First-principles data

[DFT-HSE06] In2Sb2Te3Se3, two-dimensional (2D) nanosheet (remark: doubtful): electron affinity = 4.77 eV
[SevenNet-0 (machine-learned potential)] hexagonal CrMoN2 in #194: formation energy = -0.43 eV per atom
[DFT-PBE] Ni (nickel), (111) surface plane, 17.8-Å-thick slab (remark: doubtful: it includes the strain energy of another functional's geometry): surface energy = 1.89 J/m² [measured: Ni (Fm-3m): mean surface energy 2.28 J/m² (solid-vapor surface)]
[DFT-PBEsol] rhombohedral Li2GeTeO6 in #146: static dielectric constant = 10.5
[DFT-PBE] rhombohedral BaPbS2(11-20) slab in #166, 4.3-Å-thick slab: ionization potential = 4.18 eV
[r2SCAN+rVV10] monoclinic ZrSnS4 in #10, two-dimensional (2D) nanosheet, 1 layer thick: cleavage energy = 0.27 J/m²
[PET-MAD-S 1.6 (machine-learned potential)] TiN (titanium nitride), (001) surface plane, 10.6-Å-thick slab: surface energy = 1.32 J/m²
[PBE0@PBE] ZnO (zinc oxide), (10-10) surface plane, 5.7-Å-thick slab: calculated band gap = 3.71 eV [measured: bulk ZnO (wurtzite, P63mc): band gap 3.2 eV]
[DFT-HSE06] rhombohedral SnBiSbTe4 in #166: calculated band gap = 0.64 eV
[DFT-PBE] orthorhombic CoNiSi4 in #59: density of states within about 0.4 eV of the Fermi level = 0.193 states/eV per atom
[DFT-PBE] tetragonal RbCd2Hg2As3 in #115 (remark: doubtful: the cell and its end members may not have kept one structure): energy of mixing from RbHg4As3 and RbCd4As3 in the P4/mmm structure = 52.13 meV/atom
[DFT-PBE] trigonal Te (tellurium) in #152, (0001) surface plane, 10.0-Å-thick slab (remark: doubtful: it includes the strain energy of another functional's geometry): surface energy = 0.32 J/m²
[revPBE+D3] rhombohedral CdZnSeTe in #160: calculated band gap = 0.85 eV
[DFT-r2SCAN] MoN in P63/mmc, neutral Mo vacancy (site 1 of 2), 32-atom cell: mean outward shift of the defect site's first shell of neighbours = 0.050 Å, largest shift of a host atom = 0.188 Å
[BLYP] cubic MoNiSi(110) slab in #216, 9.8-Å-thick slab (remark: doubtful: it includes the strain energy of another functional's geometry): surface energy = 1.24 J/m²
[AM05] trigonal CoPtCu in #156, point defect Ru_Co, dopant: Ru, 25%: density of states within about 0.4 eV of the Fermi level = 1.001 states/eV per atom, spin polarisation near the Fermi level = -38.14 %, net spin moment of the cell = 7.231 μB, largest spin moment on one atom = 1.864 μB
[DFT (LDA)] tetragonal K3TaO8 in #121, point defect Sr_K (4-fold site), on 1 of 6 sublattice sites: net spin moment of the cell = 0.999 μB, largest spin moment on one atom = 0.108 μB
[SevenNet-0 (machine-learned potential)] monoclinic KReO4 (potassium perrhenate) in #15, neutral point defect H_i, 24-site supercell, all Δμ = 0 relative to the elemental phases: formation energy = 0.53 eV
[HSE06@PBE] gamma-indium monoselenide in #160: calculated band gap = 0.87 eV [measured: band gap 1.25 eV (γ, single crystal, 298 K, PL peak energy, exfoliated multilayer flake about 20 nm thick, photoluminescence)]
[DFT-r2SCAN] hexagonal-diamond germanium (remark: doubtful: so small a gap may close between the k-points): calculated band gap = 0.09 eV
[DFT (LDA)] CaAl2Si2-type BaCd2As2(10-11) slab, 10.4-Å-thick slab (remark: doubtful: it includes the strain energy of another functional's geometry): surface energy = 0.83 J/m²
[DFT-r2SCAN] monoclinic Ni2Al5 in #12: density of states within about 0.2 eV of the Fermi level = 0.328 states/eV per atom
[DFT-r2SCAN] BaSrHf2O6 in Cmmm: volume = 14.2 Å³ per atom
[PET-OMAD-S (machine-learned potential)] monoclinic Si2GeN4(010) slab in #11, 5.9-Å-thick slab: surface energy = 2.48 J/m²
[TPSS] Cd2ZnSe3 in I-4m2, (100) surface, 8.5 Å film (remark: doubtful: it includes the strain energy of another functional's geometry): surface energy = 0.26 J/m²
[PET-OMAD-S+D3(BJ) (machine-learned potential)] trigonal Ga2AlPAs2(11-20) slab in #156, 5.9-Å-thick slab: surface energy = 1.05 J/m²
[revPBE] tetragonal NbP (niobium phosphide) in #109, (110) surface plane, 10.6-Å-thick slab: work function = 3.72 eV
[DFT-r2SCAN] monoclinic TiMoN2 in #12, neutral point defect v_N (next to 4 Mo and 2 Ti), 32 atoms per supercell: density of states within about 0.4 eV of the Fermi level = 0.395 states/eV per atom
[DFT-HSE06] HfZrS2Te2, neutral point defect v_Te (next to 1 Hf and 2 Zr) in a sheet, 36 atoms per supercell (remark: doubtful): ionization potential = 4.75 eV
[DFT-PBEsol] ordered MoSe0.5S1.5, two-dimensional (2D) nanosheet: electron affinity = 4.03 eV
[DFT-PBEsol] Au2CuSn3 in P-3m1, (10-10) surface, 11.1 Å film: density of states within about 0.2 eV of the Fermi level = 0.455 states/eV per atom
[DFT-PBE] C49 titanium disilicide(001) slab in #63, 8.9-Å-thick slab: work function = 4.49 eV [measured: TiSi2 (Fddd): work function 3.95 eV]